Simulation summary

Formula; Space group; Theory; Result
CuGe₂Te₄; #111; r2SCAN+rVV10; "number of electrons in occupied 3d states per Cu atom 9.8; Cu 3d-band center vs. E_F (occupied states) -2.96 eV; number of electrons in occupied 4s states per Ge atom 1.6; Ge 4s-band center vs. E_F (occupied states) -9.22 eV; number of electrons in occupied 4p states per Ge atom 2.4; number of electrons in occupied 5s states per Te atom 1.8"
Na₃Mg₂TaO₆; #12; DFT (r2SCAN); "Ta quadrupolar coupling magnitude 1010 MHz; Ta NQR frequency ν_NQR (highest line) 216 MHz"
TcO(SO4); C2/c; r2SCAN shifted to the HSE06 gap; "calculated absorption edge offset above E_g 0.24 eV; energy at which direct absorption first reaches 10 per micrometre 2.86 eV; α_direct at λ = 589 nm 0.86 per μm; theoretical maximum power conversion efficiency of a 0.5 μm thick solar cell from direct absorption 16.6 %"
La₂Pd₃Ge₄Si; #115; DFT (r2SCAN); calculated E_g 0.00 eV
TiTaMnRu; #99; DFT (r2SCAN); "distance between the nearest tantalum and manganese atoms 2.62 angstrom; distance between the nearest titanium and manganese atoms 2.62 angstrom; distance between the nearest titanium and ruthenium atoms 2.67 angstrom"
Na₂(OH)I; #11; DFT (r2SCAN); formation energy -1.45 eV per atom
LaNi3Cu9; C2/m; DFT (r2SCAN); product of resistivity and electron mean free path along the least favourable axis 16.1 ×10⁻¹⁶ Ω m²
La₂Rh₃Al₉; #63; DFT (r2SCAN); N(E_F) 0.39 per eV per atom
Pd₁₄PtZn; #38; DFT (r2SCAN); formation energy -0.08 eV per atom
CaCO₃; #2; DFT (r2SCAN); "elastic stiffness constant C24 -15.1 GPa; elastic stiffness constant C25 1.4 GPa; elastic stiffness constant C26 9.4 GPa; elastic stiffness constant C34 -10.2 GPa; elastic stiffness constant C35 23.2 GPa; elastic stiffness constant C36 -3.9 GPa"
V₃Cr₃B₄; #38; DFT (r2SCAN); volume 9.3 Å³ per atom
TaAuAl₂; #123; DFT (r2SCAN); "wavelength at the reflectance minimum 570 nm; R_min at the reflectivity dip 42 %"
CaMnRuGe₂; #119; DFT (r2SCAN); "volume dependence of the magnetic moment, ∂ln m/∂ln V 0.73; bulk modulus under hydrostatic loading 95.4 GPa"
Nb2WMo; F-43m; DFT (r2SCAN); "Im ε_inter at ħω = 3 eV 22; Im ε_inter at ħω = 5 eV 24"
C10H11N3O4; P-1; r2SCAN+rVV10; volume 8.8 Å³ per atom
NaScS₂; #166; DFT (r2SCAN); "elastic stiffness constant C11 128 GPa; elastic stiffness constant C12 32.3 GPa; elastic stiffness constant C13 27.8 GPa; elastic stiffness constant C33 88.7 GPa; elastic stiffness constant C44 33.2 GPa; elastic stiffness constant C14 7.1 GPa"
GaNb₄Te₆Se₂; #44; r2SCAN+rVV10; formation energy -0.67 eV per atom
PS₃F; #7; r2SCAN+rVV10; "B/G 2.40; longitudinal elastic wave velocity (v_l) 2.92 km/s; v_t 1.51 km/s; Debye-averaged speed of sound 1.69 km/s; Debye temp. 178 K; minimum lattice thermal conductivity κ_min 0.42 W/(m·K)"
WIr₂Al₈; #71; DFT (r2SCAN); "distance between the nearest iridium and aluminum atoms 2.59 angstrom; distance between the nearest tungsten and aluminum atoms 2.62 angstrom"
NiTiS₂; #62; DFT (r2SCAN); "solar absorptance of an opaque sample 52 %; T_lum (film thickness 10 nm) 31 %; bandwidth of hyperbolic dispersion 0.00 eV; average interband ε₂ between 800 and 2500 nm 29"
Y2AuSi2; P4/mbm; DFT (r2SCAN); "reflectivity at 450 nm 47 %; reflectivity at 550 nm 50 %; reflectivity at 633 nm 45 %; reflectivity at 650 nm 45 %"
NH₄MnBr₃; #173; r2SCAN+U+rVV10; "highest spin moment in any atom-centred sphere 4.54 μB; energy of the most stable non-altermagnetic spin configuration with respect to the most stable altermagnetic one -0.3 meV per magnetic atom"
La₂AlSn; #11; DFT (r2SCAN); "mean Bader effective charge Q_B of La 1.27 e; mean Bader effective charge Q_B of Al -0.66 e; mean Bader effective charge Q_B of Sn -1.87 e"
Ag₂WSe₄; #121; r2SCAN+rVV10; "principal EFG component V_zz at the Ag site -4.71 ×10²¹ V/m²; EFG asymmetry (Ag) 0.13; principal EFG component V_zz at the W site -9.61 ×10²¹ V/m²; EFG asymmetry (W) 0.00; principal EFG component V_zz at the Se site -8.57 ×10²¹ V/m²; EFG asymmetry (Se) 0.36"